{"formula": "UGeTe", "sg": "I4/mmm", "case": "neutral V_{U} center, simulation box of 30 atoms", "xc": "BEEF-vdW", "mean density of states in a window of roughly ±0.4 eV centred on EF [states/eV per atom]": 1.643, "spin polarisation of the electronic states near the Fermi level [%]": 66.34, "cell spin magnetic moment [μB]": 15.86, "highest spin moment of any atom [μB]": 1.916}
{"formula": "BeCd4S5", "sg": "I-4", "case": "P substituting for S (next to 4 Cd), 1 in 15", "xc": "r2SCAN", "cell spin magnetic moment [μB]": 1.001, "highest spin moment of any atom [μB]": 0.208}
{"formula": "PdCoO2 delafossite", "case": "Sn_{Co} center, site fraction 1/7", "xc": "r2SCAN", "cell parameter a [Å]": 2.874, "unit cell dimension c [Å]": 17.96, "⟨d⟩ from the doped site to its 6 NNs [Å]": 2.038, "relative change in mean atomic volume [%]": 4.675}
{"formula": "L21 YPd2Sn", "xc": "r2SCAN", "mean density of states in a window of roughly ±0.2 eV centred on EF [states/eV per atom]": 0.473, "⟨vF⟩ [10⁵ m/s]": 5.409}